First-principles data

TlDyCdCl6 (space group P-31c)
functional: r²SCAN+rVV10 shifted to the HSE06 gap
refractive index at 589 nm (E ⊥ c): 1.85
refractive index n_c at 589 nm: 1.84

AcIn2LaSe4 (space group P2/m, monoclinic)
functional: r²SCAN+rVV10 shifted to the HSE06 gap
refractive index at 589 nm for light polarized at 3° to a: 3.08
n_b(589 nm): 3.09
refractive index at 589 nm approximately along c*: 3.20

ClHg2O (space group C2/c, monoclinic)
functional: r²SCAN shifted to the HSE06 gap
refractive index at 589 nm for light polarized at 15° to a: 2.39
n_b(589 nm): 2.71
principal refractive index at 589 nm (axis inclined 31° to c): 2.72
expt.: refractive index = 2.64 (terlinguaite, at 589 nm, biaxial crystal)

MgCdTeSe (space group Cc)
functional: r²SCAN+rVV10 shifted to the HSE06 gap
principal refractive index at 589 nm (axis inclined 11° to c): 2.57
n_b(589 nm): 2.58
refractive index at 589 nm for light polarized at 47° to a: 2.58

C12H12O6P2 (space group P21/c, monoclinic)
functional: r²SCAN+rVV10 shifted to the HSE06 gap
n_b(589 nm): 1.65
principal refractive index at 589 nm (axis inclined 30° to c): 1.85
refractive index at 589 nm for light polarized at 20° to a: 2.19

C20H28N4NiO14 (space group P-1)
functional: r²SCAN+rVV10 shifted to the HSE06 gap
refractive index at 589 nm for light polarized at 23° to a: 1.54
principal refractive index at 589 nm (axis inclined 10° to c): 1.78
refractive index at 589 nm in a direction 38° from the b axis: 1.90

Ra2ReF8 (space group C2/m)
functional: r²SCAN shifted to the HSE06 gap
n_b(589 nm): 1.51
n(589 nm, E ⊥ ab): 1.53
refractive index along the a axis at 589 nm: 1.54

InP9Sr11 (space group Iba2, orthorhombic)
functional: r²SCAN+rVV10 shifted to the HSE06 gap
refractive index along the a axis at 589 nm: 3.50
n_b(589 nm): 3.51
refractive index n_c at 589 nm: 3.67

Al2CaP4Sr2 (space group C2/m, monoclinic)
functional: r²SCAN shifted to the HSE06 gap
n_b(589 nm): 3.09
refractive index at 589 nm for light polarized at 29° to a: 3.12
principal refractive index at 589 nm (axis inclined 49° to c): 3.41

TbCuB5O10 (space group Ibam)
functional: r²SCAN shifted to the HSE06 gap
refractive index along the a axis at 589 nm: 1.61
n_b(589 nm): 1.72
refractive index n_c at 589 nm: 1.71

CdSb2 (space group Pna21, orthorhombic)
functional: r²SCAN+rVV10 shifted to the HSE06 gap
refractive index along the a axis at 589 nm: 4.35
n_b(589 nm): 4.83
refractive index n_c at 589 nm: 4.60

CaCuN (space group C2/c, monoclinic)
functional: r²SCAN shifted to the HSE06 gap
principal refractive index at 589 nm (axis inclined 44° to c): 3.24
refractive index at 589 nm for light polarized at 30° to a: 3.35
n_b(589 nm): 3.58

CeCl6InMg (space group P-31c, trigonal)
functional: r²SCAN+U shifted to the HSE06 gap
refractive index at 589 nm (E ⊥ c): 1.71
refractive index n_c at 589 nm: 1.70

monoclinic CeTaO4 (space group P21/c)
functional: r²SCAN+U shifted to the HSE06 gap
refractive index at 589 nm for light polarized at 24° to a: 2.09
n_b(589 nm): 2.14
principal refractive index at 589 nm (axis inclined 35° to c): 2.15

C9H21P (space group P-1, triclinic)
functional: r²SCAN+rVV10 shifted to the HSE06 gap
refractive index at 589 nm for light polarized at 29° to a: 1.63
refractive index at 589 nm in a direction 13° from the b axis: 1.66
principal refractive index at 589 nm (axis inclined 31° to c): 1.66

AgF6IrLi (space group C2/c, monoclinic)
functional: r²SCAN shifted to the HSE06 gap
principal refractive index at 589 nm (axis inclined 26° to c): 1.61
refractive index at 589 nm for light polarized at 26° to a: 1.72
n_b(589 nm): 1.76